crystal; space group; lab value; method; result
rhombohedral Y4Hf5N10; R-3m; -; PBEsol; "modulus of rigidity 104 GPa; elastic modulus (E) 265 GPa"
rhombohedral SrMo2O7; R-3m; -; r2SCAN; "modulus of rigidity 4 GPa; elastic modulus (E) 11 GPa"
monoclinic Cu2Ga4O7; C2/m; -; r2SCAN+U; "modulus of rigidity 64 GPa; elastic modulus (E) 172 GPa"
IrGa; C2/m; -; r2SCAN; "modulus of rigidity 90 GPa; elastic modulus (E) 239 GPa"
Ti2TaC3; Cmmm; -; r2SCAN; "modulus of rigidity 222 GPa; elastic modulus (E) 532 GPa"
ZnS; P6422; "ZnS (phase not stated): Young's modulus = 74.5 GPa (CVD); ZnS (β, F-43m): shear modulus = 31.2 GPa"; r2SCAN; "modulus of rigidity 44 GPa; elastic modulus (E) 113 GPa"
Zn3Ga2Ge3As8; P-4; -; r2SCAN+rVV10; "modulus of rigidity 45 GPa; elastic modulus (E) 112 GPa"
tetragonal Sc2TiN3; I4/mmm; -; r2SCAN; "modulus of rigidity 184 GPa; elastic modulus (E) 437 GPa"
Ge2SeS; R3m; -; r2SCAN+rVV10; "modulus of rigidity 22 GPa; elastic modulus (E) 55 GPa"
tetragonal BaZnAl4Si2; P4/mmm; -; r2SCAN; "modulus of rigidity 30 GPa; elastic modulus (E) 76 GPa"
rhombohedral LiCrF6; R-3; -; r2SCAN+U; "modulus of rigidity 20 GPa; elastic modulus (E) 44 GPa"
Ta8Mo4AsSe23; Cm; -; r2SCAN+rVV10; modulus of rigidity 30 GPa